Calculated properties

* RbF(100) [Fm-3m]/Si(100) [Fd-3m] interface: r2SCAN+rVV10 with HSE06 band edges valence band offset ΔEv (positive if lower in Si) -5.63 eV, conduction band offset ΔEc (positive if lower in Si) 0.998 eV
* Pt(100) [Fm-3m] grown on Ni2Si(101) [Pnma], coincidence cell 4: r2SCAN+rVV10 work of separation per unit area 4.52 J m⁻², shortest nearest-neighbour distance across the interface 2.26 Å, contact potential difference Φ(Pt) − Φ(Ni2Si) 0.796 eV
* MoSi2(101) [I4/mmm] grown on IrGe(001) [Pnma]: r2SCAN+rVV10 work of separation per unit area 3.25 J m⁻², shortest nearest-neighbour distance across the interface 2.32 Å, contact potential difference Φ(MoSi2) − Φ(IrGe) 0.309 eV
* CoIr/HfO2: r²SCAN (remark: a learned potential made the glass) vacuum work function of the electrode cleaved from the insulator 4.80 eV, unrelaxed work of adhesion 2.29 J m⁻²